[PBEsol ΔSCF on r2SCAN+rVV10 geometries] bare θ-TaN(0001), ending in Ta, surface Ta atom (bonded to 3 N, and to 2 C and O of the adsorbate; level with the adsorbate-free surface's top heavy atom; one of 2 alike) beside reacted hexafluoroacetylacetone (enol) (split into C5HF6O2 (on Ta) and H (on Ta)), surface coverage 1.12 nm⁻² (remark: its lab check passed, but had no case like this; the surface is metastable, as it has a lower form; other products may be lower): XPS chemical shift of Ta 4f7/2 from the substrate component = -0.46 eV